Calculated properties

[HSE06 hybrid DFT] LiAs₃O₈ (No. 14): computed bandgap energy = 3.10 eV
[r2SCAN meta-GGA] Cu₄₇PdGe₆ (No. 1): theoretical density = 9.12 g/cm^3, E_hull (compound itself excluded from the hull) = 13 meV atom⁻¹, cohesive energy = 3.90 eV atom⁻¹, electronic DOS g(EF) = 0.28 per eV per atom